We ran DFT-r2SCAN on Be (space group P63/mmc) (shear strain of +5.4% between the [0001] and [11-20] directions) and found that its mean nearest-neighbour (NN) spacing is 2.162 angstrom, its shortest Be–X distance (X in the first shell) is 2.162 angstrom and its distance from Be to its farthest first-shell neighbor is 2.267 angstrom.
We ran DFT-r2SCAN on ordered TiGa0.5Al0.5 (space group Fm-3m) (in the Sc2GaAl lattice) and found that its mean nearest-neighbour (NN) spacing is 2.907 angstrom and its mean distance d_avg of the 8 nearest atoms from the Ti site is 2.907 angstrom.
When ordered Ba0.75Sr0.25C2 (space group C2) (shear strain of +5.4% between the [100] and [010] directions) is calculated with DFT-HSE06, the mean nearest-neighbour (NN) spacing is 1.791 angstrom, the shortest C–X distance (X in the first shell) is 1.249 angstrom and the distance from C to its farthest first-shell neighbor is 1.252 angstrom.
We ran HSE06+D3 on ordered Hf0.25Zr0.75Br2 (space group R3m) (in the HfZr3Cl8 lattice) and found that its mean nearest-neighbour (NN) spacing is 2.669 angstrom and its mean distance d_avg of the 3 nearest atoms from the Br site is 2.675 angstrom.
When CrFe2ScN (space group P4/mmm) (on the lattice of MoFe2ScN) is calculated with DFT-r2SCAN, the mean nearest-neighbour (NN) spacing is 2.158 angstrom and the mean distance d_avg of the 2 nearest atoms from the Cr site is 2.056 angstrom.
When Ca2CoO3 (space group P-3m1) (in the Ca2MnO3 lattice) is calculated with DFT-r2SCAN, the mean nearest-neighbour (NN) spacing is 2.309 angstrom and the mean distance d_avg of the 6 nearest atoms from the Co site is 2.233 angstrom.
We ran DFT-r2SCAN on ZnGa2SnAs4 (space group I-42m) (in the CdGa2SnAs4 lattice) and found that its mean nearest-neighbour (NN) spacing is 2.525 angstrom and its mean distance d_avg of the 4 nearest atoms from the Zn site is 2.502 angstrom.
When 4H-Ge (space group P63/mmc) (+3.6% equibiaxial strain in (11-20), other strain components zero) is calculated with DFT-r2SCAN, the mean nearest-neighbour (NN) spacing is 2.498 angstrom, the shortest Ge–X distance (X in the first shell) is 2.498 angstrom and the distance from Ge to its farthest first-shell neighbor is 2.553 angstrom.
We ran DFT-r2SCAN on Sn3Ge4C (space group P3m1) (under uniaxial strain of +2% in the [0001] direction, other dimensions fixed) and found that its mean nearest-neighbour (NN) spacing is 2.400 angstrom, its shortest C–X distance (X in the first shell) is 2.028 angstrom and its distance from C to its farthest first-shell neighbor is 2.028 angstrom.
When NiSbAs (space group P21/c) (in the IrSbAs lattice) is calculated with DFT-r2SCAN, the mean nearest-neighbour (NN) spacing is 2.489 angstrom and the mean distance d_avg of the 7 nearest atoms from the Ni site is 2.633 angstrom.
We ran DFT-r2SCAN on NaAl2BiO6 (space group R3) (in the NaTi2BiO6 lattice) and found that its mean nearest-neighbour (NN) spacing is 1.990 angstrom and its mean first-shell distance at the Al site is 2.016 angstrom.
When ordered Cd0.2Hg0.8S0.2Te0.8 (space group Imm2) (in the MgHg4STe4 lattice) is calculated with DFT-r2SCAN, the mean nearest-neighbour (NN) spacing is 2.752 angstrom and the mean distance d_avg of the 4 nearest atoms from the Cd site is 2.701 angstrom.